Simulation summary

crystal  symmetry  functional  result
rhombohedral YAgO2  R-3m  r2SCAN shifted to the HSE06 gap  refractive index at long wavelengths 2.08; electronic permittivity 4.34; refractive index at 589 nm 2.16; birefringence at long wavelengths 0.073; birefringence at 589 nm 0.099; Abbe number 19
orthorhombic ScCoNi  Imma  r²SCAN  states at the Fermi level 0.72 per eV per atom
monoclinic TiV2Se6  C2/m  r2SCAN+rVV10  states at the Fermi level 0.25 per eV per atom
Sc3Te4  Cmmm  r2SCAN+rVV10  shear modulus 35.2 GPa; Young's modulus 86.4 GPa; Poisson ratio 0.23; density 5.45 g/cm³; hydrostatic bulk modulus 52.7 GPa; universal anisotropy index 0.52
Sr2CuF7  C2/c  HSE06  calculated least direct gap 2.93 eV; calculated band gap with spin-orbit coupling 2.90 eV
Sr2Pd6Ge3  P-62m  r²SCAN  width of hyperbolic range 0.00 eV; mean interband ε2 from 800 to 2500 nm 33
trigonal Sn2Sb2Te5  P-3m1  r2SCAN+rVV10  electron mass (in the ab plane) 0.13 m_e; electron mass (along c) 0.65 m_e
orthorhombic MgZrIr  Pnma  r²SCAN  states at the Fermi level 0.57 per eV per atom